Computed values

Q: What does RPBE give for the (11-22)[1-100] symmetric tilt grain boundary in hcp Ti (remark: the same calculation in r2SCAN missed its lab check; may depend on the cell's size; the boundary is a wide layer; sensitive to the k-points)?
A: The grain-boundary energy, γGB is 0.202 J m⁻².

Task: estimate the r2SCAN+rVV10//rev-vdW-DF2 result for the reaction RuCl2(CO)2* → RuCl2(CO)* + CO* on Ru/Si-terminated CsCl-type RuSi(110) (remark: the same calculation in rev-vdW-DF2 missed its lab check; further bonds break past the saddle).
Answer: activation energy from the adsorbed reactant 0.79 eV

Task: estimate the optB88-vdW//rev-vdW-DF2 result for the CH2COH adsorbate on Rh(111) (remark: the same calculation in rev-vdW-DF2 missed its lab check).
Answer: ΔEf (vs. CH4(g), H2O(g), H2(g)) 1.90 eV

Q: What does r²SCAN give for O-site N in amorphous Ga-Zn mixed oxide ([Ga]:[Zn] = 2:1) (O site, d(Ga–O) = 1.84, 1.86, 1.87 Å in the defect-free cell, EF = E_CBM, chemical potentials from ½N2 and ½O2) (remark: a learned potential made the glass; not checked against measurements, and a related check on crystals missed; a single hole may be bound too weakly; one site in one model)?
A: The formation energy at charge 0 is 4.51 eV.

Task: estimate the r2SCAN+rVV10 result for a surface Ni atom (bonded to 4 Si, and to Cl of the adsorbate; 0.2 Å above the adsorbate-free surface's top heavy atom) beside intact adsorbed SiMe3Cl on pristine (010) facet of Pnma NiSi (smallest lattice constant b) (areal coverage of 0.89 per square nanometer) (remark: the thin slab distorts; the surface is metastable, as it has a lower form; at best metastable, as a reacted form is lower).
Answer: length of the shortest nickel–silicon bond 2.24 Å, d_max(Ni–Si) 2.36 Å and nickel–chlorine bond distance to the adsorbate 2.44 Å

Q: What does r2SCAN on r2SCAN+rVV10 geometries give for intact adsorbed HNMe2 on dried amorphous SiO2 surface with strained, exposed Si and a free OH density of 1.4 nm⁻² (areal coverage of 0.69 per square nanometer) (remark: one small patch, and a learned potential made the glass; the surface is metastable, as it has a lower form)?
A: The vacuum-level shift upon adsorption (vs. the adsorbate-free surface) is -1.11 eV.

Task: estimate the r2SCAN + T-matrix and Boltzmann transport result for S on C's site in C [Fd-3m] (charge +1, 1 unpaired electron, no free-carrier scattering, 1e20 defects/cm³, 300 K, relaxation-time approximation) (remark: this method missed its lab check on dopants that give free carriers; leaves out scattering by the defect's spin or reorientation).
Answer: vibrational frequency below which modes carry 50% of the phonon heat flux 5.4 THz and phonon mean free path at 50% cumulative thermal conductivity 1300 nm

Q: What does GGA-PBEsol give for wurtzite GaN with Gd on 50% of the cation sites (stress-free, one quasi-random Ga24Gd24N48 cell, lowest unconstrained path found for polarization reversal in 48 formula units) (remark: not checked against measurements)?
A: The ferroelectric switching energy barrier is 40.2 meV per formula unit.